DFT results

Q: What does vdW-DF-C09 give for a tin substitutional on indium (7-fold site) in In3Au5 in Cmcm, No. 63 (1 out of 12) (remark: doubtful: it includes the strain energy of another functional's geometry)?
A: The energy of substitution is 0.16 eV.

Task: estimate the r2SCAN meta-GGA result for an iron substitutional on titanium (site 2 of 2) in Ni3Ti-type Pt3Ti (1 out of 8).
Answer: energy of substitution 2.43 eV

Q: What does SevenNet-0 (machine-learned potential) give for F substituting for O in IrO2 in Pa-3 (1 in 16)?
A: The energy of substitution is -0.25 eV.

Task: estimate the SOGGA result for a zinc substitutional on indium in Ga3InBa2Ge4 in P-4m2, No. 115 (1 out of 4) (remark: doubtful: it includes the strain energy of another functional's geometry).
Answer: energy of substitution -0.30 eV